the aqueous equilibrium [CoF4(H2O)2]⁻ ⇌ [CoF4(OH)(H2O)]²⁻ + H⁺ | r2SCAN-D4/SMD//B3LYP-D4 with 12 explicit outer waters (remark: the same calculation in ωB97M-V/SMD missed its lab check; the method's mean absolute error on like measurements is 2.6 log units) | −log K_a at 25 °C: 6.2
the aqueous equilibrium [SnF2(OH)2(H2O)2] ⇌ [SnF2(OH)3(H2O)]⁻ + H⁺ | DLPNO-CCSD(T)/CBS//B3LYP-D4 plus ωB97M-V/SMD solvation with no outer waters and a literature proton hydration energy (remark: the same calculation in ωB97M-V/SMD missed its lab check; the method's mean absolute error on like measurements is 4.4 log units) | −log K_a at 25 °C: 3.3
loss of H⁺ from the neutral complex [PdCl2(H2O)2] to give [PdCl2(OH)(H2O)]⁻ in water | DLPNO-CCSD(T)/CBS//B3LYP-D4 plus ωB97M-V/SMD solvation with no outer waters and a literature proton hydration energy (remark: the same calculation in ωB97M-V/SMD missed its lab check; the method's mean absolute error on like measurements is 4.4 log units) | −log K_a at 25 °C: 7.2
aqueous equilibrium [Ca(OH)(H2O)6]⁺ + H2O ⇌ [Ca(OH)2(H2O)6] + H⁺ | PBE0-D3(BJ)/SMD//B3LYP-D4 with no outer waters and a literature proton hydration energy (remark: the same calculation in ωB97M-V/SMD missed its lab check; the method's mean absolute error on like measurements is 4.1 log units) | −log K_a at 25 °C: 17.3
aqueous deprotonation reaction [Cu(NH2OH)(H2O)3]⁺ → [Cu(NH2OH)(OH)] + H⁺ + 2 H2O, ligand, in any protonation state: hydroxylamine | DLPNO-CCSD(T)/CBS//B3LYP-D4 plus ωB97M-V/SMD solvation with no outer waters and a literature proton hydration energy (remark: the same calculation in ωB97M-V/SMD missed its lab check; the method's mean absolute error on like measurements is 4.4 log units) | −log K_a at 25 °C: 3.3
[Ru(HO2)2(H2O)4]⁺(aq) = [Ru(HO2)2(OH)(H2O)3](aq) + H⁺(aq), ligand, in any protonation state: peroxide | ωB97M-V/C-PCM//B3LYP-D4 with no outer waters and a literature proton hydration energy (remark: the same calculation in ωB97M-V/SMD missed its lab check) | −log K_a at 25 °C: 6.1
[Al(C10H12N2O8)]⁻ + H2O = [Al(C10H12N2O8)(OH)]²⁻ + H⁺ (aqueous), ligand, in any protonation state: ethylenediaminetetraacetate | PBE0-D3(BJ)/SMD//B3LYP-D4 with 12 explicit outer waters (remark: the same calculation in ωB97M-V/SMD missed its lab check; the method's mean absolute error on like measurements is 2.2 log units) | −log K_a at 25 °C: 7.1
the aqueous equilibrium [Ru(C3H4N2)(H2O)5]²⁺ ⇌ [Ru(C3H4N2)(OH)(H2O)4]⁺ + H⁺, ligand, in any protonation state: imidazole | PBE0-D3(BJ)/SMD//B3LYP-D4 with 12 explicit outer waters (remark: the same calculation in ωB97M-V/SMD missed its lab check; the method's mean absolute error on like measurements is 2.2 log units) | −log K_a at 25 °C: 5.6
aqueous-phase conversion of [Ni(C2HO4)(H2O)5]⁺ to [Ni(C2O4)(H2O)4] with release of H2O and H⁺, ligand, in any protonation state: oxalate | ωB97M-V/SMD//B3LYP-D4 with no outer waters and a literature proton hydration energy (remark: this method missed its lab check; the method's mean absolute error on like measurements is 4.1 log units) | −log K_a at 25 °C: -3.3 | standard molar Gibbs energy of reaction at 25 °C: -18.8 kJ mol⁻¹
solution-phase equilibrium [Co(C2H5O7P2)(H2O)4]⁻ ⇄ [Co(C2H4O7P2)(H2O)4]²⁻ + H⁺ (solvent: water), ligand, in any protonation state: 1-hydroxyethane-1,1-diphosphonate | r2SCAN-D4/SMD//B3LYP-D4 with no outer waters and a literature proton hydration energy (remark: the same calculation in ωB97M-V/SMD missed its lab check; the method's mean absolute error on like measurements is 4.0 log units) | −log K_a at 25 °C: 10.2
solution-phase equilibrium [WO(OH)4(H2O)]⁻ ⇄ [WO(OH)5]²⁻ + H⁺ (solvent: water) | ωB97M-V/SMD//B3LYP-D4 with no outer waters and a literature proton hydration energy (remark: this method missed its lab check; the method's mean absolute error on like measurements is 4.1 log units) | −log K_a at 25 °C: 15.6 | standard molar Gibbs energy of reaction at 25 °C: 89.1 kJ mol⁻¹
reaction [Ni(C3H4N2)(H2O)5]²⁺ ⇌ [Ni(C3H4N2)(OH)(H2O)4]⁺ + H⁺ in aqueous solution, ligand, in any protonation state: pyrazole | r2SCAN-D4/SMD//B3LYP-D4 with 12 explicit outer waters (remark: the same calculation in ωB97M-V/SMD missed its lab check; the method's mean absolute error on like measurements is 2.6 log units) | −log K_a at 25 °C: 6.0